Nb3Co4Al5 (Pm)
functional: PBEsol
volume: 13.7 Å³ per atom